formula  symmetry  experiment  functional  remark  result
monoclinic LaScTa₂O₈  P2  -  HSE  -  mass density 7.280 g cm⁻³; ⟨dNN⟩ 1.975 Å; lattice parameter along the a axis 5.094 Å; unit-cell edge length b 5.731 Å; unit-cell edge length c 5.279 Å; ∠(a, c) of the conventional cell 94.25 deg
tetragonal TaNbCo₄Al₂  P4/mmm  -  GGA-PBEsol  -  mass density 9.163 g cm⁻³; ⟨dNN⟩ 2.549 Å; average bond length from Nb to its 8 closest atoms 2.553 Å; average bond length from Ta to its 8 closest atoms 2.547 Å
MnAl₂O₄ spinel  Fd-3m  density = 4.12 g/cm³, a = 8.258 Å (galaxite, spinel, 298 K, X-ray diffraction)  HSE  not the ground state  mass density 4.164 g cm⁻³; ⟨dNN⟩ 1.937 Å; lattice parameter along the a axis 8.201 Å; average bond length from Mn to its 4 closest atoms 2.010 Å
orthorhombic TaRuRh₂  Cmcm  -  r²SCAN  -  mass density 14.01 g cm⁻³; ⟨dNN⟩ 2.697 Å; lattice parameter along the a axis 5.471 Å; unit-cell edge length b 9.607 Å; unit-cell edge length c 4.400 Å; average bond length from Rh to its 12 closest atoms 2.734 Å